AlRhH6 [R-3m] by r²SCAN => ΔHf 0.26 eV per atom
anti-K2NiF4-type Sr4Sb2O by PBEsol => density 4.883 g/cc, mean nearest-neighbor separation 2.824 Å, a-axis length 4.925 Å, c-axis lattice parameter 17.10 Å, d_avg (Sr site to first-shell neighbours) 2.600 Å
In3GaP3As [Amm2] by r²SCAN (remark: without LO-TO splitting) => maximum zone-center phonon frequency (no LO-TO splitting) 338 cm⁻¹
InGa3P2Sb2 [P-4m2] by PET-MAD-S 1.6 (machine-learned potential) => ΔHf -0.29 eV per atom
TiAlC2 [P4/mmm] by r²SCAN => density 4.115 g/cc, mean nearest-neighbor separation 2.148 Å, a-axis length 3.038 Å, c-axis lattice parameter 4.323 Å, average Ti-site bond length (6 nearest neighbors) 2.153 Å
RhAg4 [I4/m], uniaxially strained by +2.4% along [001] by PBEsol+DMFT => max. long-lived d moment (PM state) 0.179 μ_B, largest instantaneous d-shell magnetic moment 1.138 μ_B, mass enhancement m*/m 1.260
CdN6 [C2], under an applied pressure of 5 GPa by r²SCAN (remark: doubtful: two programs disagree under PBEsol) => calculated bandgap energy 2.10 eV
SrSnTe2 [R-3m] by LDA => average electron effective mass 0.18 m_e
LaCu4In [F-43m] by MACE-MPA-0 (machine-learned potential) => lowest optical-branch frequency at the BZ center (negative for an imaginary mode) 85.45 cm⁻¹
NbPd2Cu [P4/mmm] by PBEsol => V/N 14.5 A^3/atom
ScNb2B4 [Immm] by LDA => ΔHf -0.88 eV per atom
Ca2YAuO6 [Fm-3m] by MACE-MPA-0 (machine-learned potential) => lowest optical-branch frequency at the BZ center (negative for an imaginary mode) -218.7 cm⁻¹
Ba2CdH6 [P-3m1] by PBEsol => Debye characteristic temperature from elastic data 337.4 K
Rb2LiAgThO4 [Cm] by PBEsol => Debye characteristic temperature from elastic data 240.2 K
PbN3Cl [P21/m] by PBEsol => lowest optical-branch frequency at the BZ center (negative for an imaginary mode) 33.42 cm⁻¹, average electronic part of the relative permittivity 5.478, static refractive index n(0) averaged over directions 2.341
Y2NiZn [Amm2] by rev-vdW-DF2 => D(E) averaged from about 0.2 eV below to about 0.2 eV above EF 0.905 states/eV per atom, average electron speed at the Fermi level 2.717 10⁵ m/s
CaPd2Sn [P4/mmm] by r²SCAN => D(E) averaged from about 0.2 eV below to about 0.2 eV above EF 0.335 states/eV per atom, average electron speed at the Fermi level 7.212 10⁵ m/s, intraband plasma frequency ωp (isotropic average) 5.710 eV, ωp (basal plane) 4.912 eV, ħω_p,c 7.041 eV, orientationally averaged ρλ figure of merit 13.01 10⁻¹⁶ Ω m²
Ag2ZnCl4 [I-4] by GFN1-xTB (tight binding) => V/N 27.4 A^3/atom
Au4H4SeS3 [Cm] by HSE06+D3(BJ) => V/N 18.0 A^3/atom
Be2PbZnTe4 [P3m1], on the lattice of Be2HgZnTe4 by HSE06 => lowest optical-branch frequency at the BZ center (negative for an imaginary mode) -28.06 cm⁻¹
KRbMg3GeP4 [P2] by PET-MAD-S 1.6 (machine-learned potential) => Hill-averaged shear modulus GH 16.28 GPa, Hill-averaged Young's modulus 40.39 GPa, largest normal-mode wavenumber at the simulation cell's Brillouin-zone center 378.0 cm⁻¹, energy relative to the composition-weighted average of Rb2Mg3GeP4 and K2Mg3GeP4 in their C222 forms 0.537 meV/atom, Hill-averaged Poisson ratio 0.240, isotropic aggregate VP 4.292 km s⁻¹
GeSi8C [R3m] by PET-OMat-S (machine-learned potential) => lowest optical-branch frequency at the BZ center (negative for an imaginary mode) 68.74 cm⁻¹
Co2LiSn [Fm-3m], on the lattice of Co2FeSn by r²SCAN (remark: without LO-TO splitting) => maximum zone-center phonon frequency (no LO-TO splitting) 413 cm⁻¹
Au [Fm-3m] by AM05 => D(E) averaged from about 0.2 eV below to about 0.2 eV above EF 0.282 states/eV per atom, average electron speed at the Fermi level 13.43 10⁵ m/s
MgHg5S3Se3 [P3m1] by LDA => ΔHf -0.40 eV per atom
A15 Nb3Sb by r²SCAN => ΔHf -0.36 eV per atom
Y2Hf2GeSi [P4mm] by PBEsol => D(E) averaged from about 0.2 eV below to about 0.2 eV above EF 0.832 states/eV per atom, Hill-averaged shear modulus GH 48.38 GPa, Hill-averaged Young's modulus 123.8 GPa, c11 140.1 GPa, c12 82.26 GPa, c13 53.30 GPa
KSbTe2 [P4mm] by SCAN (remark: doubtful: it includes the strain energy of another functional's geometry) => ΔHf -0.46 eV per atom
Al2AsSbO8 [Cmmm] by MACE-MPA-0 (machine-learned potential) => Hill-averaged shear modulus GH 121.0 GPa, Hill-averaged Young's modulus 301.0 GPa, Hill-averaged Poisson ratio 0.244, isotropic aggregate VP 8.226 km s⁻¹, transverse elastic wave velocity in the polycrystal 4.789 km s⁻¹, Debye characteristic temperature from elastic data 735.9 K
CaAuSi [P4/nmm], on the lattice of CaRhSi by r²SCAN => D(E) averaged from about 0.2 eV below to about 0.2 eV above EF 0.477 states/eV per atom, intraband plasma frequency ωp (isotropic average) 3.488 eV, ωp (basal plane) 3.942 eV, ħω_p,c 2.327 eV, orientationally averaged ρλ figure of merit 17.98 10⁻¹⁶ Ω m², ρλ perpendicular to the c-axis 14.30 10⁻¹⁶ Ω m²
LaIBr2 [Cmc21], +2% uniaxial strain along [100] by CHGNet 0.3.0+D3(BJ) (machine-learned potential) (remark: doubtful: it relaxed to a cell whose proportions differ from the given one's by over 8%) => V/N 32.5 A^3/atom
HgPbCl6 [R-3] by r²SCAN (remark: doubtful: two programs disagree under PBEsol) => hole effective mass (harmonic mean over directions) 1.972 m_e